According to GGA-PBEsol, CuNbO3 [Cc] has an energy per atom referenced to the R-3c structure of -8.54 meV atom⁻¹. At the GGA-PBEsol level, trigonal LN (started as Cc) (remark: doubtful: it includes the strain energy of another functional's geometry) shows an energy per atom referenced to the R-3c structure of -25.39 meV atom⁻¹.